Computed values

Calculations on RhMnSrGe2 (100) in I-4m2, #119 (8.2-Å-thick slab) with PBEsol yield an E_surf of 1.40 J/m^2.
Calculations on PdRuLa2 (110) in Fm-3m, #225 (10.1-Å-thick slab) with optB88-vdW (remark: doubtful: it includes the strain energy of another functional's geometry) yield an E_surf of 1.10 J/m^2.
Calculations on SnIr2Sc3 (101) in P4/mmm, #123 (9.0-Å-thick slab) with r2SCAN yield an E_surf of 1.68 J/m^2.
Calculations on Bi2In2Au3 (001) in C2/m, #12 (5.7-Å-thick slab) with r2SCAN yield an E_surf of 0.25 J/m^2.
Calculations on Sn2Pd4La (101) in I4/mcm, #140 (14.6-Å-thick slab) with PBEsol yield an E_surf of 1.32 J/m^2.
Calculations on Ni4Co (110) in I4/m, #87 (3.9-Å-thick slab) with r2SCAN+rVV10 (remark: doubtful: it includes the strain energy of another functional's geometry) yield an E_surf of 2.96 J/m^2.
With r2SCAN, we obtain for Bi3Ba (111) in Pm-3m, #221 (11.7-Å-thick slab) an E_surf of 0.30 J/m^2.
Calculations on Pd5Pt (100) in C2/m, #12 (9.0-Å-thick slab) with MACE-MPA-0 (machine-learned potential) yield an E_surf of 1.42 J/m^2.
Calculations on SnPbSSe (010) in P21/m, #11 (4.2-Å-thick slab) with HSE06 yield an E_surf of 0.12 J/m^2.
Calculations on RuMnCaGe2 (100) in I-4m2, #119 (4.0-Å-thick slab) with PET-OMat-S (machine-learned potential) yield an E_surf of 1.28 J/m^2.
With PBEsol, we obtain for ordered Hf2Sn0.5Ge0.5 (101) in P4/mcc, #124 (8.4-Å-thick slab) an E_surf of 1.88 J/m^2.
Calculations on Zn2ZrMg (110) in P4/mmm, #123 (10.9-Å-thick slab) with PBEsol yield an E_surf of 1.35 J/m^2.